DFT results

When neodymium-doped HfO2 in the polar Pca2_1 phase, Nd on 6.25% of cation sites with compensating V_O on 1.56% of O sites (stress-free, one quasi-random Hf30Nd2O63 cell, single domain, axis 1 the long one and 3 along the polarization as counted from fluorite) is calculated with HSE06 hybrid DFT (remark: not checked against measurements), the elastic constant C44 is 92 GPa, the elastic constant C55 is 77 GPa and the elastic constant C66 is 116 GPa.

When SiCl4 adsorbed on the clean GaP(110) surface (coverage 0.80 per nm², intact) is calculated with r2SCAN+rVV10 (remark: this method missed its lab check; at best metastable, as a reacted form is lower in r2SCAN+rVV10), the binding energy to the surface (negative if bound) is -0.50 eV.